Calculated properties

Formula & Space group & System & Functional & Result \\
\hline
C10H12CdN4O4 & #2 & (101) slab, outermost layer OH (out of C2O2N2H4), subsurface C (out of CH), C and H and, on the other side, outermost layer H, subsurface H (out of CH), CN, C, C2ON2H3 (out of C2O2N2H4) and C & r2SCAN+rVV10 & mean surface energy 0.25 J/m²; filled surface states above valence top 0.51 eV; mean tensile surface stress averaged over directions 0.0 N/m \\
ordered BeTe0.75Se0.25 & #115 & (100) slab, outermost layer Be2TeSe, subsurface Be2Te2 and, on the other side, outermost layer Be2Te2, subsurface Be2TeSe & r²SCAN & mean surface energy 0.43 J/m²; empty surface states below conduction bottom 0.22 eV; mean tensile surface stress averaged over directions 0.3 N/m \\
ZrTa4Nb5 & #123 & (001) slab, outermost layer Zr, subsurface Nb and, on the other side, outermost layer Nb, subsurface Ta & r²SCAN & mean surface energy 1.72 J/m²; mean tensile surface stress averaged over directions 1.9 N/m \\
Mo2AlC & #160 & (0001) slab, outermost layer Mo, subsurface C, Mo and Al and, on the other side, outermost layer Al, subsurface Mo & r²SCAN & mean surface energy 2.44 J/m²; mean tensile surface stress averaged over directions 1.7 N/m \\
niobium nitride & #225 & (331) slab, outermost layer Nb, subsurface N and, on the other side, outermost layer N, subsurface Nb & r²SCAN & mean surface energy 2.07 J/m²; mean tensile surface stress averaged over directions 0.5 N/m \\
chalcopyrite CdSnSb2 & - & (101) slab, outermost layer a half-occupied layer of Cd, subsurface Sb and Cd and, on the other side, outermost layer a half-occupied layer of Cd, subsurface Sb and Sn & r2SCAN+rVV10 & mean surface energy 0.61 J/m²; mean tensile surface stress averaged over directions 0.6 N/m \\
Zr2Ir6B & Fm-3m & (100) surface, ending in Ir4B over Zr2Ir2 and, on the other side, ending in Zr2Ir2 over Ir4B & r²SCAN & mean surface energy 2.98 J/m²; mean tensile surface stress averaged over directions 3.7 N/m \\
La2Pd4GaSi3 & P-4m2 & (001) surface, ending in half a plane of La over Si and, on the other side, ending in half a plane of La over Pd & r²SCAN & mean surface energy 1.53 J/m²; mean tensile surface stress averaged over directions 0.7 N/m \\